Simulation summary

4H-CSi, Na$_\text{C}$, 4H, h-site C, charge +2, 1 unpaired electron, Na relaxed away from the site, interstitial-plus-vacancy-like / DFT (PBEsol) (remark: from a small supercell, whose images affect the defect strongly; rough, as a distortion around the defect is nearly unstable; sensitive to a small gap between the defect's levels) / smallest eigenvalue of the on-site force-constant matrix of Na: 3.0 eV/Å² / Na self-force constant in the principal direction of intermediate stiffness: 9.0 eV/Å² / on-site spring constant k$_{max}$ of sodium in the direction of greatest stiffness: 14.5 eV/Å²